| Formula | System | Functional | Remark | ⟨d(Al-O)⟩ to the surface before the kick [Å] | Al–F internuclear separation for the bond holding it to the surface before the recoil is applied [Å] | QTAIM charge of the kicked Al atom prior to the kick [e] | Mean partial charge from Bader analysis on the fluorine attached to it before momentum transfer [e] | Mean partial charge from Bader analysis on the oxygen attached to it before momentum transfer [e] |
|---|---|---|---|---|---|---|---|---|
| rearranged form of amorphous Al2O3 with F | recoil ejection of Al from the surface, kick along the outward normal to the Al atom, which has 3 Al-O and 1 Al-F bonds to the surface and lies 2.74 Å below the highest atom, 1.11 nm² cell at 0 K | DFT (r2SCAN) | a learned potential made the glass | 1.76 | 1.82 | 2.49 | -0.89 | -1.64 |